First-principles data

LuNbN2 (P63/mmc)
functional: DFT-HSE06
computed bandgap: 0.7 eV

BaHfS3 (Pnma)
functional: r2SCAN+rVV10
hole effective mass in the heaviest direction: 1.59 m₀
splitting between the top two valence bands at the VBM: 0.04 eV
minimum energy separation to the next conduction band for states near the CBM: 0.03 eV
smallest separation ΔE_min to the next band for near-edge hole states: 0.00 eV
energy of the lowest opposite-spin conduction state above the conduction band minimum: 0.00 eV
abs(Ev↑ − Ev↓): 0.00 eV

C15 CaPt₂
functional: phonons alone in r2SCAN, at 300 K
electronic mean free path ℓ at T = 300 K calculated with r²SCAN: 5.2 nm

BiPoI (P3̄m1)
functional: rev-vdW-DF2
net magnetization: 0.0 Bohr magnetons per atom

NbSe₂Br₂ (C2/m)
functional: DFT-r2SCAN
electron effective mass in the lightest direction: 0.27 m₀
m*e along the heaviest axis: 7.46 m₀
electron effective mass for density of states calculations: 4.39 m₀
energy separation to the next conduction band at the CBM: 0.87 eV
minimum energy separation to the next conduction band for states near the CBM: 0.72 eV
smallest principal effective mass of holes: 0.96 m₀

NaHfZrN₃ (C2/m)
functional: DFT-r2SCAN
average volume per atom: 12 A^3/atom

CaNi₅ (P6/mmm)
functional: DFT-r2SCAN
spin polarisation P of the electric current: 14 %
minimum plasma energy ħω_p over all directions: 4.23 eV
maximum directional plasma frequency ωp,max: 4.76 eV
ρλ figure of merit: 10.4 10⁻¹⁶ Ω m²
best-axis ρλ product: 8.5 10⁻¹⁶ Ω m²
resistivity × electron MFP, worst axis: 11.7 10⁻¹⁶ Ω m²

Ga₂CrS₄ (C2/m)
functional: r2SCAN+rVV10
hole effective mass in the heaviest direction: 8.51 m₀
splitting between the top two valence bands at the VBM: 1.38 eV
minimum energy separation to the next conduction band for states near the CBM: 0.17 eV
smallest separation ΔE_min to the next band for near-edge hole states: 1.23 eV

LiTiRhSn (F-43m)
functional: DFT-r2SCAN
average volume per atom: 15 A^3/atom

iridium diselenide (Pa3̄)
functional: DFT-r2SCAN
D_calc: 10.49 g cm⁻³
energy relative to competing phases: 130 meV/atom
cohesive energy: 4.35 eV atom⁻¹
N(EF): 0.93 per eV per atom

Ba6Sn2Bi (P-62m)
functional: DFT-r2SCAN
D_calc: 5.23 g cm⁻³
energy relative to competing phases: 69 meV/atom
cohesive energy: 3.12 eV atom⁻¹
N(EF): 0.57 per eV per atom

ThPtSb (P4/nmm)
functional: DFT-PBE
average volume per atom: 26 A^3/atom

LiTi₂Rh₄In (P4/mmm)
functional: DFT-r2SCAN
net magnetization: 0.0 Bohr magnetons per atom

KCN₂H (Cm)
functional: r2SCAN, of the electrons alone, at long wavelengths
n: 1.517
birefringence magnitude: 0.329

NaPd2H2 (I4/mmm)
functional: isotropic Eliashberg theory in r2SCAN
Tc (isotropic Migdal–Eliashberg): 5.0 K

Rb₂Br₃ClF₂ (I4mm)
functional: DFT-r2SCAN
average volume per atom: 29 A^3/atom